r²SCAN+rVV10 predicts that AgSbSCl₂ [No. 63] has an exfoliation energy without relaxing the layer of 57.0 meV/Å², a layer spacing in the crystal of 6.96 Å and a shortest contact between layers of 3.25 Å.

r²SCAN+rVV10 predicts that Ga(NH₃)F₃ [No. 39] has an exfoliation energy without relaxing the layer of 216.3 meV/Å², a layer spacing in the crystal of 4.78 Å and a shortest contact between layers of 1.86 Å.

r²SCAN+rVV10 gives the copper protactinium tin sulfide CuPaSn₂S₅ [No. 36] an exfoliation energy without relaxing the layer of 63.8 meV/Å², a layer spacing in the crystal of 8.83 Å and a shortest contact between layers of 3.21 Å.

r²SCAN+rVV10 predicts that C8H6Cl2Cu2N4 [P21/c] has an exfoliation energy without relaxing the layer of 43.1 meV/Å², a layer spacing in the crystal of 5.73 Å and a shortest contact between layers of 2.61 Å.